Computed values

VMnO<sub>4</sub> (C2/c) / r2SCAN+U / bulk modulus K: 75 GPa
Cd<sub>6</sub>Tl<sub>3</sub>CsTe<sub>8</sub> (P-3m1) / r2SCAN+rVV10 / bulk modulus K: 28 GPa
VOF (vanadium(III) oxyfluoride) (P4<sub>1</sub>2<sub>1</sub>2) / r2SCAN+U / bulk modulus K: 171 GPa
AlCr<sub>3</sub>C (Pm-3m) / r2SCAN meta-GGA / bulk modulus K: 160 GPa